Computed values

Within LAK on r²SCAN geometries, an O atom (neighbours Zn at 1.95 Å (which has 4 O), Zn at 2.01 Å (4 O), In at 2.23 Å (4 O), In at 2.30 Å (7 O); 2.72 Å from the defect) at an O vacancy (charge +1; the missing O was bonded to 1 In and 3 Zn; nearest metals In at 1.7 Å, Zn at 2.2 Å, Zn at 2.4 Å, Zn at 2.9 Å and Zn at 3.3 Å) in indium zinc oxide (amorphous, 1 In per 1 Zn) (remark: a learned potential made the glass; it may ionize in a larger cell; this form is never the stable one in HSE06) is found to have a net s spin on the atom (in its PAW sphere) of 0.005 electrons and a net p spin on the atom (in its PAW sphere) of 0.060 electrons.